Relaxed structures from a DFT study of atomic Cl adsorbed on Si-terminated MnP-type RhSi(011) (axes b < a < c) precovered with 4.4 CH2CHCH2 per nm²

They can include metastable forms and reference structures, such as a clean host or a free molecule. Learned potentials proposed many of the starting structures, and made any amorphous part.

A slab (C21ClH35Rh48Si48), relaxed in rev-vdW-DF2 with the first 48 atoms held:
153
Lattice="13.2151 0 0 -5.5688 11.9845 0 0 0 25" pbc="T T F"
Si 12.645 1.027 6
Si 5.431 1.414 6
Si 7.949 4.023 6
Si 0.735 4.41 6
Si 3.253 7.019 6
Si 9.255 7.406 6
Si -1.443 10.016 6
Si 4.559 10.403 6
Rh 10.353 0.718 6.726
Rh 1.421 2.201 6.726
Rh 5.657 3.714 6.726
Rh 9.94 5.197 6.726
Rh 0.961 6.71 6.726
Rh 5.244 8.194 6.726
Rh -3.735 9.707 6.726
Rh 0.548 11.19 6.726
Rh 3.475 0.243 6.992
Rh 7.711 1.756 6.992
Rh -1.221 3.239 6.992
Rh 3.015 4.752 6.992
Rh 7.298 6.235 6.992
Rh -1.681 7.748 6.992
Rh 2.602 9.231 6.992
Rh 6.838 10.744 6.992
Si 3.701 2.543 7.718
Si 9.702 2.93 7.718
Si -0.995 5.539 7.718
Si 5.006 5.926 7.718
Si 7.524 8.535 7.718
Si 0.31 8.922 7.718
Si 2.828 11.531 7.718
Si -4.386 11.918 7.718
Si 0.161 2.173 8.795
Si 6.162 2.559 8.795
Si 8.68 5.169 8.795
Si 1.466 5.556 8.795
Si 3.984 8.165 8.795
Si -3.23 8.552 8.795
Si -0.712 11.161 8.795
Si 5.289 11.548 8.795
Rh 6.848 0.35 9.521
Rh 11.084 1.863 9.521
Rh 2.152 3.346 9.521
Rh 6.388 4.859 9.521
Rh -2.544 6.343 9.521
Rh 1.692 7.856 9.521
Rh 5.975 9.339 9.521
Rh -3.004 10.852 9.521
Rh 4.243 1.4 9.706
Rh 8.446 2.962 9.737
Rh -0.466 4.393 9.732
Rh 3.761 5.956 9.748
Rh 8.073 7.409 9.744
Rh -0.957 8.919 9.713
Rh 3.348 10.366 9.738
Rh 7.562 11.914 9.715
Si 9.087 0.744 10.449
Si 1.954 1.079 10.427
Si 4.428 3.721 10.463
Si -0.276 6.696 10.488
Si 5.794 7.069 10.494
Si 8.261 9.693 10.54
Si 1.069 10.06 10.486
Si 10.436 4.094 10.552
Si 4.782 9.373 11.635
Si 5.653 0.431 11.685
Si 11.599 0.796 11.667
Si 0.939 3.432 11.679
Si 6.95 3.819 11.73
Si 9.446 6.367 11.724
Si 2.215 6.777 11.679
Si -2.477 9.788 11.694
Rh 3.304 0.18 12.156
Rh 7.708 1.578 12.21
Rh -1.402 3.161 12.222
Rh 3.019 4.553 12.173
Rh 7.099 6.168 12.234
Rh -1.702 7.545 12.175
Rh 6.819 10.563 12.21
Rh 0.642 1.154 12.333
Rh 4.064 11.54 12.341
Rh 4.986 2.603 12.418
Rh 2.465 9.1 12.391
Rh -0.203 10.114 12.403
Rh 0.305 5.591 12.502
Rh 4.423 7.1 12.475
Rh 9.17 4.071 12.647
Rh 8.829 8.586 12.602
Si 2.682 2.286 13.213
Si 0.42 7.938 13.25
Si 6.532 8.328 13.249
Si -4.215 11.055 13.21
Si 9.976 1.831 13.311
Si 5.198 4.896 13.325
Si -1.947 5.321 13.278
Si 1.748 11.369 13.258
C 3.326 9.093 14.427
C 4.264 7.988 14.513
H 8.514 5.812 14.638
H 3.808 10.064 14.608
H 5.178 11.98 14.719
C 9.205 4.979 14.797
H -2.334 9.35 14.788
H 7.611 3.521 14.892
C 8.679 3.699 14.921
H 3.81 7.058 14.886
H 4.938 0.433 14.963
C 10.462 1.018 15.038
C 5.668 8.293 14.966
H 2.427 8.964 15.035
C -3.404 9.465 14.999
C 2.246 2.529 15.088
H -0.185 3.8 15.112
C 10.643 5.281 15.09
H 9.521 7.374 15.061
C 9.034 8.337 15.069
C -3.926 10.831 15.11
C 1.471 11.757 15.139
H -0.667 1.636 15.185
C 0.668 4.47 15.199
C 5.497 4.829 15.245
H 7.483 0.778 15.256
H 1.402 1.871 15.334
C 1.92 3.959 15.251
H 5.836 2.64 15.351
H 2.764 4.644 15.383
H 6.507 5.264 15.359
H 0.477 5.523 15.398
Cl 0.28 7.973 15.399
H 9.268 2.957 15.455
H 8.036 8.394 15.502
H 5.745 9.229 15.545
H -3.201 11.567 15.474
H 11.11 4.442 15.626
H 6.086 7.465 15.557
H -4.885 10.903 15.645
C 0.041 11.793 15.568
H 9.576 0.923 15.685
H 3.129 2.236 15.673
H -2.387 6.206 15.653
C 11.609 1.629 15.753
H 4.816 5.531 15.755
H 2.049 11.067 15.775
C 5.445 3.494 15.92
C -0.455 11.139 16.625
H -1.507 11.214 16.905
C 11.579 2.167 16.979
C 4.963 3.268 17.145
H 0.174 10.497 17.245
H -0.747 2.616 17.425
H 10.664 2.176 17.577
H 4.967 2.265 17.576
H 4.543 4.074 17.753

A slab (C21ClH35Rh48Si48), relaxed in rev-vdW-DF2 with the first 48 atoms held:
153
Lattice="13.2151 0 0 -5.5688 11.9845 0 0 0 25" pbc="T T F"
Si 12.645 1.027 6
Si 5.431 1.414 6
Si 7.949 4.023 6
Si 0.735 4.41 6
Si 3.253 7.019 6
Si 9.255 7.406 6
Si -1.443 10.016 6
Si 4.559 10.403 6
Rh 10.353 0.718 6.726
Rh 1.421 2.201 6.726
Rh 5.657 3.714 6.726
Rh 9.94 5.197 6.726
Rh 0.961 6.71 6.726
Rh 5.244 8.194 6.726
Rh -3.735 9.707 6.726
Rh 0.548 11.19 6.726
Rh 3.475 0.243 6.992
Rh 7.711 1.756 6.992
Rh -1.221 3.239 6.992
Rh 3.015 4.752 6.992
Rh 7.298 6.235 6.992
Rh -1.681 7.748 6.992
Rh 2.602 9.231 6.992
Rh 6.838 10.744 6.992
Si 3.701 2.543 7.718
Si 9.702 2.93 7.718
Si -0.995 5.539 7.718
Si 5.006 5.926 7.718
Si 7.524 8.535 7.718
Si 0.31 8.922 7.718
Si 2.828 11.531 7.718
Si -4.386 11.918 7.718
Si 0.161 2.173 8.795
Si 6.162 2.559 8.795
Si 8.68 5.169 8.795
Si 1.466 5.556 8.795
Si 3.984 8.165 8.795
Si -3.23 8.552 8.795
Si -0.712 11.161 8.795
Si 5.289 11.548 8.795
Rh 6.848 0.35 9.521
Rh 11.084 1.863 9.521
Rh 2.152 3.346 9.521
Rh 6.388 4.859 9.521
Rh -2.544 6.343 9.521
Rh 1.692 7.856 9.521
Rh 5.975 9.339 9.521
Rh -3.004 10.852 9.521
Rh 4.222 1.385 9.746
Rh 8.437 2.926 9.727
Rh -0.458 4.389 9.71
Rh 8.071 7.399 9.732
Rh -0.938 8.949 9.748
Rh 7.564 11.929 9.698
Rh 3.764 5.966 9.769
Rh 3.377 10.405 9.758
Si 8.227 9.725 10.43
Si 9.132 0.711 10.545
Si 1.94 1.077 10.492
Si 4.401 3.728 10.475
Si 10.469 4.069 10.461
Si -0.281 6.714 10.453
Si 5.765 7.1 10.477
Si 1.096 10.064 10.494
Si 5.667 0.405 11.635
Si 11.61 0.786 11.675
Si 0.952 3.414 11.69
Si 6.922 3.767 11.698
Si 9.452 6.349 11.711
Si 2.241 6.787 11.717
Si 4.72 9.363 11.728
Si -2.502 9.767 11.671
Rh 7.096 6.131 12.135
Rh 6.803 10.513 12.128
Rh 7.715 1.561 12.242
Rh -1.387 3.156 12.175
Rh 3.016 4.565 12.218
Rh -1.73 7.527 12.159
Rh 2.365 9.136 12.256
Rh 3.344 0.121 12.373
Rh 0.669 1.113 12.412
Rh 4.962 2.567 12.396
Rh 9.179 4.111 12.402
Rh 0.274 5.593 12.404
Rh 8.783 8.516 12.39
Rh -0.295 10.111 12.452
Rh 4.445 7.064 12.615
Rh 4.132 11.531 12.615
Si 0.401 7.9 13.235
Si 6.53 8.268 13.212
Si -4.27 10.901 13.208
Si 9.925 2.006 13.258
Si 2.63 2.372 13.258
Si 5.27 4.857 13.325
Si -2.005 5.267 13.298
Si 1.821 11.319 13.256
C 4.19 0.139 14.423
H 3.193 8.375 14.513
C -0.467 10.998 14.502
H 6.181 11.902 14.524
H 4.692 1.099 14.617
C 3.861 7.514 14.698
C 8.637 8.802 14.675
C 10.69 0.064 14.768
H 9.377 7.998 14.753
H 4.763 9.94 14.826
H -0.919 10.054 14.841
H 7.792 3.722 14.933
H 2.285 6.008 14.896
C 4.32 10.93 14.9
H 3.273 0.041 15.012
C 7.233 8.416 15.008
C -4.111 10.171 14.994
C 0.943 11.246 14.956
C 10.266 1.459 15.072
H 0.107 2.612 15.078
C 2.302 2.695 15.138
H 2.338 3.795 15.213
C 5.771 4.59 15.166
C -2.001 5.17 15.23
H 4.73 7.856 15.278
H -3.057 10.185 15.311
C 3.138 6.457 15.416
Cl 0.361 7.845 15.379
H 3.376 10.998 15.44
C 6.835 3.596 15.461
H 10.841 4.164 15.478
H -0.923 5.206 15.477
H 6.096 5.592 15.502
H 7.196 7.418 15.474
H 1.321 10.367 15.502
H 6.62 0.173 15.563
H 11.05 2.047 15.566
C 0.979 2.182 15.59
H 6.722 9.156 15.644
H 9.336 1.493 15.659
H 4.861 4.346 15.731
H -4.733 10.712 15.722
H 3.126 2.3 15.754
C -2.738 6.204 16.003
H -2.299 7.207 15.985
C 6.703 2.608 16.356
C 0.783 1.26 16.541
H 7.522 1.927 16.591
C 9.367 5.984 16.719
C 3.404 6.069 16.674
H -0.219 0.928 16.82
H 8.912 4.993 16.79
H 5.773 2.467 16.916
H 1.621 0.818 17.09
H 2.781 5.333 17.186
H 4.243 6.487 17.237
H 8.886 6.789 17.278

A slab (C21ClH35Rh48Si48), relaxed in rev-vdW-DF2 with the first 48 atoms held:
153
Lattice="13.2151 0 0 -5.5688 11.9845 0 0 0 25" pbc="T T F"
Si 12.645 1.027 6
Si 5.431 1.414 6
Si 7.949 4.023 6
Si 0.735 4.41 6
Si 3.253 7.019 6
Si 9.255 7.406 6
Si -1.443 10.016 6
Si 4.559 10.403 6
Rh 10.353 0.718 6.726
Rh 1.421 2.201 6.726
Rh 5.657 3.714 6.726
Rh 9.94 5.197 6.726
Rh 0.961 6.71 6.726
Rh 5.244 8.194 6.726
Rh -3.735 9.707 6.726
Rh 0.548 11.19 6.726
Rh 3.475 0.243 6.992
Rh 7.711 1.756 6.992
Rh -1.221 3.239 6.992
Rh 3.015 4.752 6.992
Rh 7.298 6.235 6.992
Rh -1.681 7.748 6.992
Rh 2.602 9.231 6.992
Rh 6.838 10.744 6.992
Si 3.701 2.543 7.718
Si 9.702 2.93 7.718
Si -0.995 5.539 7.718
Si 5.006 5.926 7.718
Si 7.524 8.535 7.718
Si 0.31 8.922 7.718
Si 2.828 11.531 7.718
Si -4.386 11.918 7.718
Si 0.161 2.173 8.795
Si 6.162 2.559 8.795
Si 8.68 5.169 8.795
Si 1.466 5.556 8.795
Si 3.984 8.165 8.795
Si -3.23 8.552 8.795
Si -0.712 11.161 8.795
Si 5.289 11.548 8.795
Rh 6.848 0.35 9.521
Rh 11.084 1.863 9.521
Rh 2.152 3.346 9.521
Rh 6.388 4.859 9.521
Rh -2.544 6.343 9.521
Rh 1.692 7.856 9.521
Rh 5.975 9.339 9.521
Rh -3.004 10.852 9.521
Rh 4.243 1.4 9.709
Rh 8.446 2.962 9.735
Rh -0.466 4.393 9.73
Rh 3.762 5.956 9.747
Rh 8.074 7.409 9.746
Rh -0.955 8.92 9.717
Rh 3.346 10.364 9.738
Rh 7.563 11.916 9.714
Si 9.088 0.743 10.442
Si 1.957 1.076 10.43
Si 4.43 3.72 10.463
Si 10.435 4.094 10.549
Si -0.275 6.695 10.488
Si 5.794 7.068 10.495
Si 8.264 9.695 10.533
Si 1.065 10.06 10.492
Si 4.778 9.37 11.633
Si 5.651 0.43 11.694
Si 11.603 0.796 11.662
Si 0.94 3.429 11.672
Si 6.948 3.818 11.729
Si 9.444 6.363 11.723
Si 2.213 6.773 11.676
Si -2.474 9.787 11.698
Rh 3.301 0.176 12.168
Rh 7.713 1.575 12.204
Rh -1.403 3.161 12.215
Rh 3.02 4.552 12.171
Rh 7.096 6.165 12.235
Rh -1.701 7.542 12.174
Rh 6.818 10.56 12.197
Rh 0.643 1.156 12.334
Rh 4.072 11.541 12.333
Rh 4.987 2.601 12.42
Rh 2.463 9.098 12.397
Rh -0.198 10.118 12.422
Rh 0.303 5.581 12.505
Rh 4.42 7.101 12.475
Rh 9.168 4.07 12.648
Rh 8.829 8.578 12.591
Si 2.684 2.285 13.214
Si 0.419 7.929 13.249
Si 6.532 8.328 13.244
Si -4.231 11.05 13.21
Si 9.984 1.832 13.305
Si 5.197 4.896 13.327
Si -1.95 5.318 13.279
Si 1.766 11.361 13.256
C 3.324 9.093 14.431
C 4.266 7.99 14.514
H 8.525 5.823 14.64
H 3.81 10.062 14.605
H 5.107 11.973 14.748
C 9.198 4.974 14.794
H -2.353 9.436 14.789
H 7.574 3.55 14.87
C 8.645 3.706 14.91
H 3.815 7.06 14.893
C 10.487 1.042 15.038
H -0.205 3.761 15.04
H 9.646 7.381 14.998
C 5.671 8.302 14.963
C 9.085 8.303 15.033
H 2.429 8.968 15.048
C -3.428 9.482 14.999
H 7.086 0.922 15.102
H -0.6 1.524 15.062
C 2.251 2.569 15.083
C 0.622 4.464 15.113
C 10.642 5.247 15.092
C -4.025 10.813 15.121
C 1.621 11.809 15.142
C 1.89 3.994 15.196
H 2.712 4.705 15.328
C 5.483 4.854 15.251
H 0.394 5.509 15.313
H 1.426 1.898 15.357
H 5.8 2.664 15.411
H 9.212 2.946 15.443
H 6.494 5.288 15.362
Cl 0.28 7.888 15.402
H 8.087 8.274 15.47
H 5.748 9.24 15.537
H -3.36 11.577 15.536
H 4.553 0.614 15.562
H 11.098 4.384 15.599
H 6.09 7.478 15.56
H -5.015 10.823 15.6
H 2.602 11.595 15.592
H 9.634 1.041 15.732
C 11.709 1.581 15.681
H 3.142 2.326 15.676
H 4.802 5.569 15.742
H -2.377 6.149 15.687
C 0.534 11.198 15.949
C 5.422 3.538 15.96
C -0.704 11.688 16.08
H 0.783 10.269 16.467
H -1.444 11.185 16.706
C 11.779 2.119 16.905
C 4.949 3.352 17.196
H -0.499 2.511 17.305
H 10.898 2.187 17.55
H 4.946 2.363 17.658
H 4.543 4.18 17.782

A slab (C21ClH35Rh48Si48), relaxed in rev-vdW-DF2 with the first 48 atoms held:
153
Lattice="13.2151 0 0 -5.5688 11.9845 0 0 0 25" pbc="T T F"
Si 12.645 1.027 6
Si 5.431 1.414 6
Si 7.949 4.023 6
Si 0.735 4.41 6
Si 3.253 7.019 6
Si 9.255 7.406 6
Si -1.443 10.016 6
Si 4.559 10.403 6
Rh 10.353 0.718 6.726
Rh 1.421 2.201 6.726
Rh 5.657 3.714 6.726
Rh 9.94 5.197 6.726
Rh 0.961 6.71 6.726
Rh 5.244 8.194 6.726
Rh -3.735 9.707 6.726
Rh 0.548 11.19 6.726
Rh 3.475 0.243 6.992
Rh 7.711 1.756 6.992
Rh -1.221 3.239 6.992
Rh 3.015 4.752 6.992
Rh 7.298 6.235 6.992
Rh -1.681 7.748 6.992
Rh 2.602 9.231 6.992
Rh 6.838 10.744 6.992
Si 3.701 2.543 7.718
Si 9.702 2.93 7.718
Si -0.995 5.539 7.718
Si 5.006 5.926 7.718
Si 7.524 8.535 7.718
Si 0.31 8.922 7.718
Si 2.828 11.531 7.718
Si -4.386 11.918 7.718
Si 0.161 2.173 8.795
Si 6.162 2.559 8.795
Si 8.68 5.169 8.795
Si 1.466 5.556 8.795
Si 3.984 8.165 8.795
Si -3.23 8.552 8.795
Si -0.712 11.161 8.795
Si 5.289 11.548 8.795
Rh 6.848 0.35 9.521
Rh 11.084 1.863 9.521
Rh 2.152 3.346 9.521
Rh 6.388 4.859 9.521
Rh -2.544 6.343 9.521
Rh 1.692 7.856 9.521
Rh 5.975 9.339 9.521
Rh -3.004 10.852 9.521
Rh 4.249 1.408 9.73
Rh 3.755 5.962 9.74
Rh 8.043 7.378 9.739
Rh -0.949 8.922 9.721
Rh 7.559 11.917 9.745
Rh 8.45 2.95 9.757
Rh -0.443 4.417 9.76
Rh 3.374 10.408 9.758
Si 4.4 3.729 10.447
Si 9.127 0.742 10.467
Si 1.931 1.085 10.461
Si 10.496 4.059 10.494
Si -0.257 6.708 10.524
Si 5.76 7.069 10.508
Si 8.22 9.723 10.467
Si 1.086 10.051 10.49
Si 9.483 6.379 11.615
Si 4.743 9.347 11.63
Si 5.655 0.351 11.714
Si 11.592 0.823 11.717
Si 0.904 3.383 11.707
Si 6.894 3.712 11.663
Si 2.197 6.761 11.686
Si -2.442 9.769 11.676
Rh 3.297 0.14 12.136
Rh 2.976 4.515 12.141
Rh 7.714 1.496 12.201
Rh -1.696 7.546 12.199
Rh 2.4 9.111 12.232
Rh -1.444 3.147 12.265
Rh 7.17 6.075 12.322
Rh 6.793 10.567 12.312
Rh 0.665 1.11 12.434
Rh 4.95 2.502 12.415
Rh 9.097 4.099 12.444
Rh 8.818 8.568 12.353
Rh -0.213 10.092 12.418
Rh 4.474 7.085 12.503
Rh 4.118 11.481 12.485
Rh 0.273 5.515 12.585
Si 2.67 2.278 13.216
Si 5.136 4.871 13.205
Si -2.034 5.32 13.239
Si 6.546 8.269 13.162
Si -4.103 10.886 13.249
Si 9.865 1.925 13.326
Si 0.463 7.951 13.284
Si 1.795 11.259 13.34
C 7.95 6.128 14.396
C 4.895 10.722 14.447
C 8.878 5.017 14.474
C 6.297 10.414 14.525
H 2.167 5.818 14.583
H 8.452 7.082 14.594
H 4.247 9.847 14.569
C 4.748 2.822 14.696
H 0.763 3.785 14.743
C 1.09 5.92 14.741
H 5.428 1.97 14.8
H 8.43 4.073 14.818
C 0.314 4.774 14.825
C 10.277 5.317 14.935
Cl 3.894 7.411 14.896
C 6.672 8.998 14.906
H 6.913 11.213 14.946
C 3.317 2.535 15.02
C 5.302 4.165 14.99
H 7.035 6.036 14.992
H -1.808 9.615 14.985
H 4.594 11.594 15.02
H 12.169 1.192 15.115
C 0.628 7.302 15.085
C -3.63 10.837 15.136
H 7.727 8.943 15.208
C 10.068 1.897 15.255
H 6.364 4.115 15.272
H -0.639 4.802 15.344
C 1.594 11.089 15.264
H -3.084 11.787 15.258
H 0.97 10.196 15.43
H 2.819 3.365 15.545
H 10.678 4.492 15.538
H -2.859 6.261 15.496
C -2.748 9.711 15.547
H 9.471 1.053 15.642
H 3.216 1.606 15.604
H -0.365 7.305 15.562
H 2.609 10.833 15.618
C 11.49 1.806 15.721
H 9.59 2.791 15.684
H 4.732 4.762 15.719
H 1.364 7.845 15.694
H 6.028 8.572 15.689
H -4.525 10.888 15.778
C 6.624 0.255 16.037
H 7.197 1.19 15.986
C -3.006 8.843 16.533
C 5.518 0.217 16.791
C 11.996 2.431 16.79
H -2.296 8.059 16.802
H -0.647 11.289 16.883
H -0.168 2.325 17.066
H -3.923 8.901 17.127
H 5.178 1.092 17.347
H 11.379 3.066 17.431

A slab (C21ClH35Rh48Si48), relaxed in rev-vdW-DF2 with the first 48 atoms held:
153
Lattice="13.2151 0 0 -5.5688 11.9845 0 0 0 25" pbc="T T F"
Si 12.645 1.027 6
Si 5.431 1.414 6
Si 7.949 4.023 6
Si 0.735 4.41 6
Si 3.253 7.019 6
Si 9.255 7.406 6
Si -1.443 10.016 6
Si 4.559 10.403 6
Rh 10.353 0.718 6.726
Rh 1.421 2.201 6.726
Rh 5.657 3.714 6.726
Rh 9.94 5.197 6.726
Rh 0.961 6.71 6.726
Rh 5.244 8.194 6.726
Rh -3.735 9.707 6.726
Rh 0.548 11.19 6.726
Rh 3.475 0.243 6.992
Rh 7.711 1.756 6.992
Rh -1.221 3.239 6.992
Rh 3.015 4.752 6.992
Rh 7.298 6.235 6.992
Rh -1.681 7.748 6.992
Rh 2.602 9.231 6.992
Rh 6.838 10.744 6.992
Si 3.701 2.543 7.718
Si 9.702 2.93 7.718
Si -0.995 5.539 7.718
Si 5.006 5.926 7.718
Si 7.524 8.535 7.718
Si 0.31 8.922 7.718
Si 2.828 11.531 7.718
Si -4.386 11.918 7.718
Si 0.161 2.173 8.795
Si 6.162 2.559 8.795
Si 8.68 5.169 8.795
Si 1.466 5.556 8.795
Si 3.984 8.165 8.795
Si -3.23 8.552 8.795
Si -0.712 11.161 8.795
Si 5.289 11.548 8.795
Rh 6.848 0.35 9.521
Rh 11.084 1.863 9.521
Rh 2.152 3.346 9.521
Rh 6.388 4.859 9.521
Rh -2.544 6.343 9.521
Rh 1.692 7.856 9.521
Rh 5.975 9.339 9.521
Rh -3.004 10.852 9.521
Rh 4.235 1.393 9.703
Rh 8.443 2.939 9.706
Rh 8.069 7.411 9.73
Rh -0.952 8.932 9.683
Rh -0.463 4.385 9.819
Rh 3.754 5.951 9.755
Rh 3.357 10.386 9.79
Rh 7.566 11.911 9.775
Si 9.113 0.724 10.452
Si 1.949 1.085 10.462
Si 4.407 3.727 10.459
Si 10.463 4.063 10.516
Si -0.287 6.729 10.456
Si 5.789 7.068 10.464
Si 1.063 10.059 10.507
Si 8.262 9.689 10.577
Si 11.611 0.843 11.626
Si 4.771 9.343 11.62
Si 5.641 0.376 11.69
Si 0.964 3.413 11.726
Si 6.934 3.808 11.682
Si 9.437 6.46 11.687
Si 2.181 6.745 11.682
Si -2.466 9.803 11.667
Rh 7.685 1.579 12.128
Rh -1.708 7.59 12.111
Rh 3.305 0.173 12.169
Rh 3.001 4.532 12.216
Rh 7.117 6.151 12.177
Rh 6.77 10.577 12.319
Rh 0.66 1.138 12.428
Rh 4.999 2.565 12.363
Rh 9.197 4.153 12.43
Rh 4.412 7.048 12.443
Rh 2.49 9.075 12.4
Rh -0.18 10.101 12.444
Rh 4.118 11.567 12.436
Rh -1.381 3.101 12.527
Rh 0.203 5.535 12.465
Rh 8.808 8.597 12.654
Si 9.74 1.919 13.237
Si 0.458 7.901 13.232
Si -4.125 11.01 13.238
Si 2.764 2.291 13.278
Si 5.238 4.86 13.279
Si -2.085 5.418 13.25
Si 6.519 8.217 13.255
Si 1.805 11.362 13.271
C -0.445 2.161 14.449
H -0.381 1.062 14.501
C 4.213 7.782 14.518
C 3.274 8.891 14.474
Cl 5.723 11.139 14.473
H -2.42 8.914 14.6
H 0.441 2.729 14.715
C -0.102 5.87 14.729
H 3.742 9.848 14.705
C 11.556 2.764 14.811
H 7.63 3.658 14.82
C -3.478 9.101 14.816
H 3.772 6.83 14.857
H 9.207 7.001 14.925
C 5.636 8.026 14.95
H 0.381 4.921 14.99
C -1.582 5.955 15.023
C 0.676 7.107 14.988
C 8.869 8.035 14.968
H 2.351 8.742 15.038
C 10.244 2.088 15.064
H 1.741 6.877 15.131
C -3.859 10.524 15.076
H -0.687 11.705 15.084
C 2.78 2.246 15.221
H -1.561 3.757 15.235
C 5.64 4.516 15.154
H -1.883 6.995 15.2
C 1.511 11.694 15.155
H 7.173 0.807 15.252
H 3.831 1.953 15.417
H 5.154 3.55 15.367
C 7.097 4.397 15.434
H 6.069 7.11 15.377
H 7.926 8.205 15.484
H 10.326 1.141 15.61
H 2.156 1.412 15.583
H 9.552 2.765 15.587
H 2.95 4.416 15.567
H -4.801 10.609 15.641
H -3.062 11.103 15.564
C 0.164 11.233 15.593
H 5.747 8.859 15.661
H 5.167 5.267 15.809
H 0.296 7.724 15.82
H 2.314 11.235 15.754
C 2.454 3.511 15.938
H -1.903 5.365 15.898
C 7.782 5.087 16.354
H 8.854 4.935 16.498
C -0.075 10.294 16.519
H -1.092 9.992 16.779
C 1.597 3.625 16.96
H 7.3 5.822 17.003
H 0.741 9.808 17.061
H 1.065 2.758 17.361
H 1.4 4.59 17.431

A slab (C21H35Rh48Si48), relaxed in rev-vdW-DF2 with the first 48 atoms held:
152
Lattice="13.2151 0 0 -5.5688 11.9845 0 0 0 25" pbc="T T F"
Si 12.645 1.027 6
Si 5.431 1.414 6
Si 7.949 4.023 6
Si 0.735 4.41 6
Si 3.253 7.019 6
Si 9.255 7.406 6
Si -1.443 10.016 6
Si 4.559 10.403 6
Rh 10.353 0.718 6.726
Rh 1.421 2.201 6.726
Rh 5.657 3.714 6.726
Rh 9.94 5.197 6.726
Rh 0.961 6.71 6.726
Rh 5.244 8.194 6.726
Rh -3.735 9.707 6.726
Rh 0.548 11.19 6.726
Rh 3.475 0.243 6.992
Rh 7.711 1.756 6.992
Rh -1.221 3.239 6.992
Rh 3.015 4.752 6.992
Rh 7.298 6.235 6.992
Rh -1.681 7.748 6.992
Rh 2.602 9.231 6.992
Rh 6.838 10.744 6.992
Si 3.701 2.543 7.718
Si 9.702 2.93 7.718
Si -0.995 5.539 7.718
Si 5.006 5.926 7.718
Si 7.524 8.535 7.718
Si 0.31 8.922 7.718
Si 2.828 11.531 7.718
Si -4.386 11.918 7.718
Si 0.161 2.173 8.795
Si 6.162 2.559 8.795
Si 8.68 5.169 8.795
Si 1.466 5.556 8.795
Si 3.984 8.165 8.795
Si -3.23 8.552 8.795
Si -0.712 11.161 8.795
Si 5.289 11.548 8.795
Rh 6.848 0.35 9.521
Rh 11.084 1.863 9.521
Rh 2.152 3.346 9.521
Rh 6.388 4.859 9.521
Rh -2.544 6.343 9.521
Rh 1.692 7.856 9.521
Rh 5.975 9.339 9.521
Rh -3.004 10.852 9.521
Rh 4.239 1.395 9.707
Rh 8.443 2.956 9.735
Rh -0.469 4.39 9.738
Rh 3.761 5.949 9.743
Rh 8.06 7.389 9.707
Rh -0.952 8.925 9.714
Rh 3.348 10.367 9.744
Rh 7.562 11.923 9.718
Si 9.093 0.742 10.454
Si 1.954 1.076 10.459
Si 4.437 3.71 10.467
Si -0.278 6.684 10.472
Si 5.785 7.078 10.476
Si 8.244 9.709 10.487
Si 1.065 10.075 10.488
Si 10.435 4.076 10.561
Si 2.257 6.736 11.629
Si 5.658 0.431 11.695
Si 11.612 0.812 11.699
Si 0.934 3.409 11.685
Si 6.953 3.808 11.741
Si 9.442 6.357 11.684
Si 4.794 9.381 11.651
Si -2.468 9.812 11.727
Rh 3.308 0.179 12.189
Rh 7.719 1.581 12.216
Rh 3.019 4.532 12.166
Rh 7.095 6.167 12.192
Rh -1.714 7.566 12.164
Rh 6.825 10.561 12.206
Rh -1.397 3.174 12.255
Rh 0.657 1.116 12.378
Rh 4.983 2.594 12.429
Rh 8.811 8.575 12.428
Rh 2.481 9.089 12.384
Rh -0.183 10.131 12.432
Rh 4.085 11.55 12.352
Rh 0.304 5.59 12.522
Rh 4.433 7.09 12.47
Rh 9.18 4.104 12.659
Si 0.456 7.93 12.978
Si 2.667 2.289 13.246
Si 6.553 8.316 13.232
Si 9.946 1.862 13.323
Si 5.209 4.896 13.313
Si -1.96 5.35 13.268
Si -4.196 10.939 13.274
Si 1.798 11.369 13.26
C 4.307 7.9 14.541
C 3.262 8.904 14.481
H 8.478 6.005 14.614
H 3.618 9.906 14.741
H 10.536 0.04 14.845
C 9.207 5.214 14.822
H 3.96 6.926 14.907
H 7.745 3.63 15.008
C 8.791 3.905 14.99
C 5.697 8.31 14.955
H 2.347 8.64 15.02
C 10.357 1.108 15.084
H -0.728 1.576 15.146
C 2.154 2.642 15.095
H 6.004 2.599 15.107
C -2.591 5.613 15.06
C 1.93 4.095 15.221
C 5.516 4.753 15.229
H -2.703 9.015 15.201
C -3.942 10.832 15.188
H -0.719 11.184 15.151
C 1.443 11.565 15.165
H 6.873 0.668 15.293
H 1.26 2.05 15.334
H -0.192 4.117 15.286
C 0.722 4.707 15.258
H 2.828 4.718 15.256
H 6.497 5.239 15.377
H 0.64 5.783 15.427
H -2.467 6.659 15.365
H -3.117 11.524 15.43
H 9.475 3.23 15.5
H 5.735 9.281 15.472
H 6.179 7.548 15.585
C -3.63 9.439 15.61
C 0.225 10.818 15.578
H 9.469 1.152 15.735
C 11.566 1.669 15.737
H 2.997 2.305 15.717
H -4.858 11.207 15.679
C 5.548 3.355 15.764
H -2.095 4.941 15.777
H 4.798 5.36 15.804
H 2.324 11.27 15.756
C 8.817 8.681 16.405
C 0.193 9.746 16.384
H -0.745 9.244 16.625
H 9.091 7.657 16.665
H 7.894 9.072 16.84
C 11.613 2.278 16.929
C 5.063 2.957 16.944
H 1.101 9.358 16.855
H 5.129 1.914 17.262
H -0.668 2.677 17.33
H 10.72 2.388 17.55
H 4.578 3.656 17.631
